DFT results

| Crystal | Symmetry | Functional | Formation energy [eV per atom] |
|---|---|---|---|
| half-Heusler LiCdN | F-43m | GGA-PBEsol | -0.03 |
| Pd2Cd3 | P-3m1 | PET-OMAD-S (machine-learned potential) | -0.30 |